Simulation summary

## BiSbTe3 (space group P2/m), W on Bi's site, an ordered alloy
DFT-HSE06 results
distance from the W atom to its nearest neighbour, Te (charge +2): 2.72 Å
displacement of the W atom from the lattice site (charge +2): 0.26 Å
distance from the W atom to its nearest neighbour, Te (charge +1): 2.75 Å
displacement of the W atom from the lattice site (charge +1): 0.24 Å
distance from the W atom to its nearest neighbour, Te (charge 0): 2.80 Å
displacement of the W atom from the lattice site (charge 0): 0.26 Å